| Compound | System | Method | Remark | Result |
|---|---|---|---|---|
| pristine Mo(110) | reaction Mo(CO)6 → Mo(CO)5* + CO* at a full inhibitor layer of methanethiol (bound by MeSH → CH3S* + ½ H2; 7.8 per nm²), A = 1.54 nm² per cell | rev-vdW-DF2//r2SCAN+rVV10 | not checked against measurements | energy of the adsorbed products relative to the separated reactants 0.62 eV |
| B- and P-doped silica glass with B:P:Si = 3:2:14 (simulated as Si$_{28}$B$_6$P$_4$O$_{75}$) | reaction B-O + H2 → B-H + H-O of one molecule with one B-O bond, at a representative 1.37 Å B–O bond, attacked B coordinated by 3 O, leaving O by 1 B and 1 Si, B–O–Si angle 138° | r2SCAN+rVV10 | this method missed its lab check on reaction energies; the glass is a bond-switching model | reaction energy relative to the gas-phase molecule and the pristine glass (negative = exothermic) 0.92 eV |
| otherwise H-saturated Si(110) | reaction Ge2H6(g) → GeH3* + GeH3* (dissociative adsorption) at two bonded surface atoms (bare Si and bare Si), A = 1.25 nm² per surface cell | rev-vdW-DF2//r2SCAN+rVV10 | not checked against measurements; other bonds change too; the product isn't quite the equation's | energy of reaction, from isolated reactants to product -1.09 eV |
| formation of 2 NH$_2$* from N$_2$H$_4$* on Ru(0001) at a precoverage of 9.8 NH nm⁻² | in-plane cell area 1.02 nm² | RPBE//rev-vdW-DF2 | not checked against measurements; the layer rearranges into a higher form than its reference, and a lower one may exist | energy change of the surface reaction, each species adsorbed on its own -0.71 eV |
| amorphous HfO$_2$ surface bearing 6.7 OH groups per nm² | reaction [C5H7O2]* + MoCl5 → Cl* + [C5H7O2]MoCl4* at a full inhibitor layer of acetylacetone (enol) (bound by Hacac + OH* → C5H7O2* + H2O; 3.3 per nm²), less one molecule per cell,, A = 1.19 nm² per cell | r2SCAN+rVV10 | not checked against measurements; one patch of a glass that a learned potential made | energy of the adsorbed products relative to the separated reactants -0.33 eV |
| CCHCHCCHC(C)O* → CCHCHCCHCC* + O* on Rh(211) | - | RPBE//rev-vdW-DF2 | not checked against measurements | energy change of the surface reaction, each species adsorbed on its own -0.17 eV |
| reaction CH$_3$N(CH)CH$_2$CN(CH$_3$)CH$_3$* + O* → CH$_3$N(C)CH$_2$CN(CH$_3$)CH$_3$* + OH* on the Ni(111) surface | - | r2SCAN+rVV10//rev-vdW-DF2 | not checked against measurements | energy change of the surface reaction, each species adsorbed on its own -0.36 eV |
| the reaction Mo((CH3)3CN)* → Mo* + (CH3)3CN* on Si-terminated Mo3Si(110) | - | optB88-vdW//rev-vdW-DF2 | this method puts whole depositions too far uphill | energy change of the surface reaction, each species adsorbed on its own 0.40 eV |
| the reaction TaI5* + AlCl2* → TaI4* + AlCl2I* on Al-terminated Al3Ta(110) | - | RPBE//rev-vdW-DF2 | this method puts whole depositions too far uphill | energy change of the surface reaction, each species adsorbed on its own -1.56 eV |
| clean C54-TiSi$_2$(001) | reaction Ru(tmm)(CO)3 → Ru(tmm)(CO)2* + CO* (with further changes of bonds; Ru(tmm)(CO)3 = tricarbonyl(trimethylenemethane)ruthenium), A = 1.57 nm² per cell | optB88-vdW//r2SCAN+rVV10 | not checked against measurements; other bonds change too; the slab has a lower form | reaction energy to the adsorbed products relative to the separated reactants (annealed surface) -3.56 eV |
| AlH(CH3)2Cl* + RuCl3* -> Ru(CH3)Cl3* + AlH(CH3)Cl* on Al-terminated RuAl (100) | - | r2SCAN+rVV10//rev-vdW-DF2 | this method puts whole depositions too far uphill; a bond is so stretched that an adsorbate may be little more than its pieces | energy change of the surface reaction, each species adsorbed on its own -0.44 eV |
| AlH(CH$_3$)$_2$_ad → Al(CH$_3$)$_2$_ad + H_ad on Al-terminated γ-TiAl (110) | - | rev-vdW-DF2 | this method puts whole depositions too far uphill | energy change of the surface reaction, each species adsorbed on its own -0.22 eV |
| SiH$_2$OH* → SiHOH* + H* step on ruthenium/silicon-terminated CsCl-type RuSi(110) | - | rev-vdW-DF2 | not checked against measurements | energy change of the surface reaction, each species adsorbed on its own 0.21 eV |
| the reaction SiI3OC(CH3)(CHC(CH3)(O))* → SiI2OC(CH3)(CHC(CH3)(O))* + I* on Si-terminated IrSi(011) (axes b < a < c) | - | optB88-vdW//rev-vdW-DF2 | not checked against measurements; a lower, chelated state may have been missed | energy change of the surface reaction, each species adsorbed on its own -1.77 eV |
| surface reaction SiClF$_2$* → SiClF* + F* on the Si-terminated PtSi(011) surface (axes b < a < c) | - | optB88-vdW//rev-vdW-DF2 | not checked against measurements | energy change of the surface reaction, each species adsorbed on its own -0.15 eV |
| Zn$_2$SiO$_4$ (amorphous) | reaction Si-O + H2O → Si-OH + H-O of one molecule with one Si-O bond, at one 1.62 Å bond of the attacked SiO4 unit, selected for low transition-state energy, the leaving O bound to 1 Si and 2 Zn at 95° and 142° from the bond | PBE0-D3(BJ) on r2SCAN+rVV10 geometries | the same calculation in r2SCAN+rVV10 missed its lab check on reaction energies; a learned potential made the glass; other bonds change too; the search is unsure in glasses with a metal; the attacked bond doesn't fully break; includes a lasting rearrangement of the glass | reaction energy relative to the gas-phase molecule and the pristine glass (negative = exothermic) -0.44 eV |